DFT results

Task: estimate the PBE0-D3(BJ)//ωB97X-D3(BJ) result for the gas-phase dissociative electron attachment e⁻ + ZnH(hmds) → ZnH⁻ + hmds (hmds: bis(trimethylsilyl)amido) (remark: not checked against measurements).
Answer: thermochemical onset at 0 K 3.11 eV

Task: estimate the PBE0-D3(BJ)//ωB97X-D3(BJ) result for the gas-phase dissociative ionization e⁻ + GeCl(OMe) → GeCl⁺ + OCH3 + 2 e⁻ (remark: not checked against measurements).
Answer: thermochemical onset at 0 K 11.17 eV